Compound, Case, Functional, Remark, Result
"copper (110) surface, bare before adsorption, with 2.8 × 10¹⁴ H atoms/cm² adsorbed", "reaction 1/2 H2(g) → H(surface), lateral cell area of 0.72 nm²", RPBE//r2SCAN+rVV10, r2SCAN+rVV10 missed its lab check, average ΔE of reaction over the coverage range from zero to the present coverage 0.01 eV; average reaction energy from 1.4 per nm² to this coverage 0.00 eV
"OH-covered m-ZrO2(-111) with 4.5 nm⁻² bridge-bonded OH, after one-for-one F-for-OH exchange of 0.8 OH nm⁻²", "reaction OH(surface) + HF(g) → F(surface) + H2O(g), lateral cell area of 1.33 nm²", rev-vdW-DF2//r2SCAN+rVV10, not checked against measurements, average ΔE of reaction over the coverage range from zero to the present coverage -0.55 eV
"TiO2 (anatase) (101) surface, clean before treatment, with O loss of 2.6 atoms/nm² compensated by 2 Cl per lost O", "reaction O(surface) + 2 HCl(g) → 2 Cl(surface) + H2O(g), lateral cell area of 1.16 nm²", rev-vdW-DF2//r2SCAN+rVV10, not checked against measurements, average ΔE of reaction over the coverage range from zero to the present coverage -0.90 eV; average reaction energy from 1.7 per nm² to this coverage -0.99 eV
"hydroxylated β-Ga2O3(010) (terminal OH: 5.8 nm⁻², bridging OH: 5.8 nm⁻²) after 11.6 OH → F substitutions per nm²", "reaction OH(surface) + 1/2 F2(g) → F(surface) + 1/2 O2(g) + 1/2 H2(g), lateral cell area of 1.37 nm²", r2SCAN+rVV10, "not checked against measurements; a rebuilt layer, which a real surface needn't reach", average ΔE of reaction over the coverage range from zero to the present coverage -0.46 eV
"Si0.5Ge0.5(100), with OH on each dimer's Si and H on its Ge, on alternate sides of the row, after replacing 2.4 OH per nm² by F", "reaction OH(surface) + 1/2 F2(g) → F(surface) + 1/2 O2(g) + 1/2 H2(g), lateral cell area of 1.23 nm²", r2SCAN+rVV10, this method missed its lab check on metals; one random arrangement of the alloy, average ΔE of reaction over the coverage range from zero to the present coverage -0.73 eV
clean NiAl(110) surface after uptake of 13.0 Cl atoms/nm², "reaction 1/2 Cl2(g) → Cl(surface), lateral cell area of 0.92 nm²", r2SCAN+rVV10, "this method missed its lab check; a rebuilt layer, which a real surface needn't reach", average ΔE of reaction over the coverage range from zero to the present coverage -2.06 eV; average reaction energy from 8.7 per nm² to this coverage -1.76 eV
"hydroxylated monoclinic HfO2(-111), with 2.3 terminal OH and 2.3 bridging OH per nm², after replacing 4.6 OH per nm² by Cl", "reaction OH(surface) + HCl(g) → Cl(surface) + H2O(g), lateral cell area of 1.31 nm²", RPBE//r2SCAN+rVV10, not checked against measurements, average ΔE of reaction over the coverage range from zero to the present coverage -0.16 eV; average reaction energy from 3.1 per nm² to this coverage 0.06 eV
"aluminum (100) surface, bare before adsorption, with 25.1 × 10¹⁴ O atoms/cm² adsorbed", "reaction H2O(g) → O(surface) + H2(g), lateral cell area of 1.27 nm²", RPBE//r2SCAN+rVV10, "r2SCAN+rVV10 missed its lab check; a rebuilt layer, which a real surface needn't reach", average ΔE of reaction over the coverage range from zero to the present coverage -2.02 eV
clean InP(110) surface after uptake of 5.4 F atoms/nm², "reaction 1/2 F2(g) → F(surface), lateral cell area of 1.47 nm²", RPBE//r2SCAN+rVV10, "r2SCAN+rVV10 missed its lab check on metals; a rebuilt layer, which a real surface needn't reach", average ΔE of reaction over the coverage range from zero to the present coverage -3.01 eV; average reaction energy from 4.1 per nm² to this coverage -2.95 eV
"initially bare W(110), after adsorbing 28.3 O per nm²", "reaction H2O(g) → O(surface) + H2(g), 0.85 nm² cell", r2SCAN+rVV10, "this method missed its lab check; a rebuilt layer, which a real surface needn't reach", average ΔE of reaction over the coverage range from zero to the present coverage -1.02 eV
"hydroxylated wurtzite ZnO(0001) with 5.6 bridging OH per nm², plus 0.9 HF per nm² adsorbed on it", "reaction HF(g) → HF(surface, split or whole), lateral cell area of 1.08 nm²", r2SCAN+rVV10, "not checked against measurements; a rebuilt layer, which a real surface needn't reach; the polar slab has an unscreened field", average ΔE of reaction over the coverage range from zero to the present coverage -1.78 eV
"AlN(10-10), with one F on each top Al and one H on each top N, after replacing 4.3 N per nm² by 3 F each", "reaction N(surface) + 3/2 F2(g) → 3 F(surface) + 1/2 N2(g), 0.93 nm² cell", rev-vdW-DF2//r2SCAN+rVV10, "not checked against measurements; a rebuilt layer, which a real surface needn't reach", average ΔE of reaction over the coverage range from zero to the present coverage -9.95 eV
"4H-SiC(0001), with one H on each top Si atom, after adsorbing 6.1 O per nm²", "reaction 1/2 O2(g) → O(surface), 0.98 nm² cell", HSE06//r2SCAN+rVV10, "r2SCAN+rVV10 missed its lab check on metals; a rebuilt layer, which a real surface needn't reach; on the hexagonally stacked one of this polytype's two terraces; this coverage is unstable against its neighbours, or a lower structure was missed", average ΔE of reaction over the coverage range from zero to the present coverage -3.68 eV; average reaction energy from 2.0 per nm² to this coverage -3.81 eV
(2×1)-reconstructed Si(100) carrying one H on every dimer atom and 2.5 adsorbed HCl/nm², "reaction HCl(g) → HCl(surface, split or whole), lateral cell area of 1.18 nm²", r2SCAN+rVV10, "this method missed its lab check on metals; a rebuilt layer, which a real surface needn't reach", average ΔE of reaction over the coverage range from zero to the present coverage -1.00 eV; average reaction energy from 1.7 per nm² to this coverage -0.85 eV
rearranged model of F-containing a-SiO2 with O replaced at an areal density of 2.1 nm⁻² by 2 F per O, "reaction O(surface) + 2 HF(g) → 2 F(surface) + H2O(g), lateral cell area of 1.45 nm²", r2SCAN+rVV10, not checked against measurements; one patch of a glass that a learned potential made, average ΔE of reaction over the coverage range from zero to the present coverage -1.14 eV; average reaction energy from 1.4 per nm² to this coverage -0.93 eV
"Ru(0001), with a quarter layer of O in hcp hollows (2×2), after adsorbing 11.9 Cl per nm²", "reaction 1/2 Cl2(g) → Cl(surface), 1.01 nm² cell", RPBE//r2SCAN+rVV10, "r2SCAN+rVV10 missed its lab check; a rebuilt layer, which a real surface needn't reach", average ΔE of reaction over the coverage range from zero to the present coverage -0.76 eV; average reaction energy from 7.9 per nm² to this coverage 0.21 eV
"hydroxylated α-Al2O3(0001) with 15.3 bridging OH/nm², after substitution of 5.1 OH/nm² by Cl", "reaction OH(surface) + 1/2 Cl2(g) → Cl(surface) + 1/2 O2(g) + 1/2 H2(g), lateral cell area of 1.37 nm²", rev-vdW-DF2//r2SCAN+rVV10, "not checked against measurements; a rebuilt layer, which a real surface needn't reach", average ΔE of reaction over the coverage range from zero to the present coverage 1.83 eV
"fluorine-modified β-Si3N4(10-10), obtained from the clean surface by replacing 6.0 N/nm² with 3 F apiece", "reaction N(surface) + 3 HF(g) → 3 F(surface) + NH3(g), lateral cell area of 1.32 nm²", r2SCAN+rVV10, "not checked against measurements; a rebuilt layer, which a real surface needn't reach", average ΔE of reaction over the coverage range from zero to the present coverage -5.17 eV; average reaction energy from 4.5 per nm² to this coverage -3.04 eV
"initially bare Ni(100), after adsorbing 1.0 S per nm²", "reaction H2S(g) → S(surface) + H2(g), 0.96 nm² cell", RPBE//r2SCAN+rVV10, r2SCAN+rVV10 missed its lab check, average ΔE of reaction over the coverage range from zero to the present coverage -2.28 eV
clean RuAl(110) surface after uptake of 4.0 I atoms/nm², "reaction HI(g) → I(surface) + 1/2 H2(g), lateral cell area of 1.00 nm²", r2SCAN+rVV10, this method missed its lab check; r2SCAN+rVV10's magnetism here may be an artefact, average ΔE of reaction over the coverage range from zero to the present coverage -2.32 eV
initially bare TiN (100) (8.4 nm⁻² N → O), "reaction N(surface) + H2O(g) + 1/2 H2(g) → O(surface) + NH3(g), lateral cell area of 0.71 nm²", RPBE//r2SCAN+rVV10, not checked against measurements, average ΔE of reaction over the coverage range from zero to the present coverage -0.22 eV; average reaction energy from 5.6 per nm² to this coverage 0.11 eV
initially bare In2O3(111) slab in the bixbyite structure with 0.6 O/nm² removed and 2 Br added in place of each, "reaction O(surface) + 2 HBr(g) → 2 Br(surface) + H2O(g), lateral cell area of 1.78 nm²", r2SCAN+rVV10, not checked against measurements, average ΔE of reaction over the coverage range from zero to the present coverage -3.65 eV
"molybdenum (100) surface, bare before adsorption, with 7.6 × 10¹⁴ N atoms/cm² adsorbed", "reaction NH3(g) → N(surface) + 3/2 H2(g), lateral cell area of 0.79 nm²", r2SCAN+rVV10, this method missed its lab check; r2SCAN+rVV10's magnetism here may be an artefact, average ΔE of reaction over the coverage range from zero to the present coverage -1.22 eV
initially bare Y2O3(111) slab in the bixbyite structure with 3.1 O/nm² removed and 2 Cl added in place of each, "reaction O(surface) + Cl2(g) → 2 Cl(surface) + 1/2 O2(g), lateral cell area of 1.94 nm²", rev-vdW-DF2//r2SCAN+rVV10, "not checked against measurements; a rebuilt layer, which a real surface needn't reach", average ΔE of reaction over the coverage range from zero to the present coverage -2.21 eV